Calculated properties

At the GGA-PBE level, hexagonal AcAuZn intermetallic [#194] shows a net magnetic moment of 0.00 μB per atom. According to r²SCAN, MgMnSi [P4/nmm] has a volume of 16.7 Å³ per atom. At the r²SCAN level, tetragonal Rb2CoMnO4 (rubidium cobalt manganese oxide) [#82] shows a density of 4.53 g/cm³, an energy above competing phases of 44 meV/atom, a cohesive energy of 4.28 eV/atom and a states at Fermi level of 0.28 per eV per atom. According to GGA-PBE, monoclinic Ni7P8Si4 [#12] has a density of 4.94 g/cm³, an energy above competing phases of 35 meV/atom, a cohesive energy of 4.57 eV/atom and a states at Fermi level of 0.15 per eV per atom. At the r2SCAN+rVV10 level, orthorhombic KNaPtS2 (potassium sodium platinum sulfide) [#36] shows a formation energy of -1.06 eV per atom. At the GGA-PBE level, tetragonal yttrium orthovanadate [#125] (no spin) shows a formation energy of -2.94 eV per atom. At the r²SCAN level, Tb3NiAl5 [P-62m] (remark: 4f moments left out) shows a net magnetic moment of 0.00 μB per atom. According to anisotropic Eliashberg theory in PBEsol, cubic niobium monoxide [#221] has a superconducting temperature by anisotropic Eliashberg theory of 1.9 K. Experimentally, it has a superconducting temperature of 1.25 K (NaCl type, highest for the substance).